Computed values

orthorhombic Ba3Au4Sn4 (Immm), (001) face
functional: GGA-PBEsol
surface energy σ: 0.6 J/m2

hexagonal Ni2HfSb (P6_3/mmc), (20-23) face, spin-unpolarized
functional: r²SCAN
surface energy σ: 1.8 J/m2

half-Heusler TiNiSn, (331) face, spin-unpolarized
functional: r²SCAN+rVV10
remark: may be polar
surface energy σ: 2.3 J/m2

monoclinic Y4Ga2O (P2_1/m), (010) face
functional: GGA-PBEsol
surface energy σ: 1.2 J/m2

hexagonal NaNi2Ge (P6_3/mmc), (0001) face, spin-unpolarized
functional: r²SCAN
surface energy σ: 0.6 J/m2

monoclinic Ba4LaO(BO3)3 (Cm), (20-1) face
functional: r²SCAN
surface energy σ: 0.5 J/m2

La4Te3 (I-43d), (411) surface
functional: r²SCAN
surface energy σ: 0.8 J/m2

orthorhombic Mn2FeSn3 (Cmmm), (001) face
functional: r²SCAN
surface energy σ: 0.9 J/m2

rhombohedral Ag3SnTe3 (R-3), (2-1-16) face
functional: r²SCAN
surface energy σ: 0.3 J/m2

Na2ZnIn3 (R-3m), (01-12) surface
functional: r²SCAN
surface energy σ: 0.5 J/m2

hexagonal Ca2ZnGe3 (P6/mmm), (20-21) face
functional: r²SCAN
surface energy σ: 0.6 J/m2

sillenite Bi12GeO20, (301) face
functional: r²SCAN
surface energy σ: 0.6 J/m2

orthorhombic Mg2Co5B4 (Fmmm), (130) face
functional: r²SCAN
surface energy σ: 2.2 J/m2

monoclinic Ca2AuTaO6 (P2_1/m), (001) face
functional: r²SCAN
remark: may be polar
surface energy σ: 1.1 J/m2

cubic Ti3Al2O (P4_132), (221) face
functional: r²SCAN
surface energy σ: 2.0 J/m2

TiW2Si6 (C222), (201) surface
functional: r²SCAN
surface energy σ: 1.9 J/m2